{"formula": "monoclinic N5Nb2Ta2Ti", "sg": "C2/m, #12", "case": "(100) slab, 13.9 Å thick film", "xc": "DFT-PBEsol", "workfunction [eV]": 3.35}
{"formula": "monoclinic MoNbS4", "sg": "Cm, #8", "case": "2D sheet, 3-layer", "xc": "optB88-vdW", "workfunction [eV]": 6.30}
{"formula": "monoclinic Si2TiZr", "sg": "P21/m, #11", "case": "(100) slab, 5.1 Å thick film", "xc": "DFT-PBE", "workfunction [eV]": 3.83}
{"formula": "WGeSi", "case": "(100) film, about 8 Å thick, with Ti for the outermost Ge", "xc": "DFT-PBEsol", "workfunction [eV]": 4.22}
{"formula": "AgCuIn4", "sg": "Cmme", "case": "(110) surface, 4.7 Å film", "xc": "DFT-PBEsol", "workfunction [eV]": 4.28}
{"formula": "rhombohedral BiSSbTe2", "sg": "R3m, #160", "case": "2D sheet, 3-layer", "xc": "PBE+D3(BJ)", "remark": "doubtful", "workfunction [eV]": 3.99}
{"formula": "CaAu2Cd", "sg": "Fm-3m", "case": "(110) surface, 4.9 Å film", "xc": "DFT-PBEsol", "workfunction [eV]": 3.34}
{"formula": "OTi", "case": "(10-11) slab, ~7 Å thick, outermost O replaced by Se", "xc": "HSE03", "remark": "doubtful: this k-mesh is coarse for a metal", "workfunction [eV]": 4.43}
{"formula": "α-Co2Si", "case": "(100) slab, 4.9 Å thick film", "xc": "DFT-PBE", "workfunction [eV]": 4.60}
{"formula": "orthorhombic PdSn4", "sg": "Ccce, #68", "case": "(001) slab, 9.6 Å thick film", "xc": "DFT-PBEsol", "remark": "doubtful: the cells may differ in a second way, such as a distortion that only some of them made, so their differences needn't come from the stated change", "workfunction [eV]": 4.44}
{"formula": "CoFe", "sg": "Cmmm", "case": "(010) surface, 12.1 Å film", "xc": "RPBE", "workfunction [eV]": 4.47}
{"formula": "orthorhombic IrPtSi2", "sg": "Pmn21, #31", "case": "(100) slab, 5.3 Å thick film", "xc": "WC", "workfunction [eV]": 4.93}
{"formula": "C54 TiSi2", "sg": "Fddd", "case": "(001) surface, 8.5 Å film", "xc": "DFT-PBEsol", "workfunction [eV]": 3.77, "observed": "TiSi2 (Fddd): work function = 3.95 eV"}
{"formula": "orthorhombic HfPtSi", "sg": "Pnma, #62", "case": "(010) slab, 7.8 Å thick film", "xc": "DFT-PBE", "workfunction [eV]": 4.52}
{"formula": "Zr", "sg": "Fm-3m", "case": "(001) surface, 9.1 Å film", "xc": "DFT (LDA)", "workfunction [eV]": 4.12, "observed": "Zr (P63/mmc): work function = 4.06 eV"}
{"formula": "tetragonal NbP", "sg": "I41md, #109", "case": "(110) slab, 10.6 Å thick film", "xc": "DFT-PBE", "workfunction [eV]": 3.99}
{"formula": "HfIr3", "case": "(111) slab, ~9 Å thick, outermost Hf replaced by Zr", "xc": "revPBE", "workfunction [eV]": 4.19}
{"formula": "FeB-type SiTi", "sg": "Pnma, #62", "case": "(010) slab, 5.4 Å thick film", "xc": "DFT-PBEsol", "workfunction [eV]": 4.16}
{"formula": "tetragonal HfNi2Si2", "sg": "I4/mmm, #139", "case": "(100) slab, 3.7 Å thick film", "xc": "DFT-PBEsol", "workfunction [eV]": 4.49}
{"formula": "hexagonal Cu2SeTe", "sg": "P-6m2, #187", "case": "(11-20) slab, 10.1 Å thick film", "xc": "DFT-PBE", "workfunction [eV]": 5.03}
{"formula": "corundum-type V2O3", "sg": "R-3c", "case": "(0001) surface, 7.2 Å film", "xc": "AM05", "workfunction [eV]": 2.79, "observed": "V2O3 (R-3c): work function = 4.9 eV (photoemission spectroscopy)"}
{"formula": "LiNiOS", "sg": "P3m1", "case": "(11-20) surface, 6.0 Å film", "xc": "BLYP", "workfunction [eV]": 4.82}
{"formula": "ReCoP", "sg": "Pnma", "case": "(010) surface, 7.5 Å film", "xc": "PW91", "workfunction [eV]": 5.11}
{"formula": "monoclinic MoSi4W", "sg": "C2/m, #12", "case": "(100) slab, 4.1 Å thick film", "xc": "DFT-PBE", "workfunction [eV]": 4.71}
{"formula": "Nb3S8Ta", "case": "2D sheet", "xc": "DFT (LDA)", "workfunction [eV]": 6.32}
{"formula": "hexagonal GeSn", "sg": "P63/mmc, #194", "case": "(11-20) slab, 6.2 Å thick film", "xc": "DFT-r2SCAN", "workfunction [eV]": 4.55}
{"formula": "NbTa", "case": "(010) slab, roughly 14 Å in thickness, a {110} face of the cubic parent, outermost niobium substituted with hafnium", "xc": "DFT-PBEsol", "workfunction [eV]": 4.63}
{"formula": "hexagonal C2NbTa", "sg": "P-6m2, #187", "case": "(11-20) slab, 7.3 Å thick film", "xc": "DFT-r2SCAN", "workfunction [eV]": 4.03}
{"formula": "TlBiTe2", "case": "(11-20) film, about 11 Å thick, with Sb for the outermost Bi", "xc": "DFT-PBEsol", "workfunction [eV]": 4.39}
{"formula": "orthorhombic BaTe6Zr", "sg": "Amm2, #38", "case": "2D sheet, 2-layer", "xc": "PBE+D3(BJ)", "remark": "doubtful", "workfunction [eV]": 4.35}
{"formula": "Cr", "case": "(001) slab, ~10 Å thick, outermost Cr replaced by Mn", "xc": "DFT-PBEsol", "remark": "doubtful", "workfunction [eV]": 4.06}
{"formula": "NiSe5Ta2", "case": "2D sheet", "xc": "DFT-PBEsol", "workfunction [eV]": 5.02}